Calculated properties

Task: estimate the DFT (r2SCAN) result for Pt₅Be₄Zn (P4/mmm).
Answer: width of the hyperbolic region 0.00 eV and mean imaginary dielectric constant ε₂ due to interband transitions at wavelengths of 800 to 2500 nm 21

Task: estimate the r2SCAN+U result for K₃MnRe₂O₉ (P3̄m1).
Answer: width of the hyperbolic region 0.21 eV and mean imaginary dielectric constant ε₂ due to interband transitions at wavelengths of 800 to 2500 nm 2.2